| Compound | System | Functional | Remark | gas-phase electronic energy component of the Gibbs free energy of activation at 25 °C [kJ/mol] | Continuum solvation correction ΔΔG_solv to the free-energy barrier at 25 °C [kJ/mol] | Zero-point correction to the Gibbs free energy barrier at 25 °C [kJ/mol] | ΔH‡_thermal (25 °C, excl. ZPE) [kJ/mol] | Entropy term (-TΔS) of the free energy barrier at 25 °C [kJ/mol] |
|---|---|---|---|---|---|---|---|---|
| Ge-Ge bond breaking by HF in aqueous germanium etching (cluster model GeH2(GeH3)-GeH3) | 1 M etchant, +2 explicit H2O, direct reaction, no adduct formed | ωB97M-V/SMD//B3LYP-D4 | this method missed its lab check; ωB97M-V's barriers for Ge and SiGe are far above those from measured etch rates | 200.6 | -75.9 | 1.1 | 1.1 | 46.2 |
| aqueous HO2⁻ oxidation of Si–H in SiH(NH2)2-H, a hydrogen-rich nitride or polysilazane cluster model | stepwise oxidative pathway, 1 M etchant, 3 added explicit waters | ωB97M-V/SMD//B3LYP-D4 | this method missed its lab check; probably overstates the barrier, as another protonated group would leave first; probably too high, as this functional overestimates saddles with a long O-O bond | 59.3 | 24.8 | -10.4 | 0.7 | -1.0 |
| Si-O bond rupture in the Si(CH2OH)(OH)2-OSiH3 model cluster by H3PO4-assisted water attack in aqueous solution, representing a low-k film or a silane monolayer | microsolvated by 3 extra waters, 1 mol/L etchant, associative route | ωB97M-V/SMD//B3LYP-D4 | this method missed its lab check | -26.3 | 37.5 | 1.7 | -6.3 | 69.5 |
| Sc-N bond breaking by HCl(aq) in ScN modeled as a Sc(OH)F(H2O)-NHSc(OH)2(H2O) cluster | with 3 extra waters treated explicitly, 1 mol L⁻¹ preassembled etchant, metal first coordinates the incoming group | ωB97M-V/SMD//B3LYP-D4 | this method missed its lab check; the metal has fewer neighbors than in many solids, so may react far more easily than its film; the metal may hold too few waters; ωB97M-V's barriers on metals are below measured ones; forms with a further bridge, which can be much lower, were left out | 26.5 | 28.7 | -3.4 | -3.3 | 5.8 |